Simulation summary

| compound | space group | case | method | remark | result |
|---|---|---|---|---|---|
| luzonite (Cu$_3$AsS$_4$) | - | In$_{Cu}$ center (site 1 of 2), 1-in-12 replacement | r²SCAN | - | ΔE$_{sub}$ 0.29 eV |
| ErAl$_3$B$_4$O$_{12}$ | #155 | - | r²SCAN | - | maximum local spin moment 2.968 μ_B |
| Ca$_2$Pt$_2$Sn | #12 | As$_{Sn}$ center, 1-in-6 replacement | rev-vdW-DF2 | - | electronic density of states near the Fermi level (within about 0.4 eV) 0.441 states/eV per atom |
| NbAu$_2$Ag | #160 | (11-20) surface, 8.7 Å thick film | r²SCAN | - | workfunction 4.45 eV |
| TaMoReSe$_6$ | #8 | two-dimensional structure, 2 layers thick | HSE06+D3 | - | calculated bandgap energy 1.40 eV |
| MgSc$_3$Au$_2$ | #26 | - | r²SCAN | - | electronic density of states near the Fermi level (within about 0.4 eV) 0.627 states/eV per atom |
| Al4Ti3C6 | R-3m | neutral Ti vacancy (site 1 of 2), 52-atom cell | r²SCAN | - | electronic density of states near the Fermi level (within about 0.4 eV) 0.234 states/eV per atom |
| ZrTiO$_4$ (zirconium titanate) | #109 | neutral Vac$_{Zr}$ center, 36-atom supercell, elemental reference states | vdW-DF-C09 | doubtful: it includes the strain energy of another functional's geometry | defect formation energy 16.55 eV |
| SiS2 | - | Ga substituting for Si in a sheet, 6.25% Ga | HSE | doubtful | total magnetic moment per cell 1 μ_B |
| UReB$_4$ | #65 | - | GGA-PBEsol | - | electronic density of states near the Fermi level (within about 0.4 eV) 0.709 states/eV per atom |
| Ca$_2$LaSbO$_6$ | #14 | (001) surface, 12.3 Å thick film | HSE | doubtful: the cells may differ in a second way, such as a distortion that only some of them made, so their differences needn't come from the stated change | EA 1.24 eV |
| orthorhombic germanium monosulfide | - | W$_{Ge}$ center, 1-in-16 replacement | rVV10 | doubtful: the moment doesn't fit the electron count, so bands are partly filled on this k-mesh | total magnetic moment per cell 2.667 μ_B; maximum local spin moment 1.524 μ_B |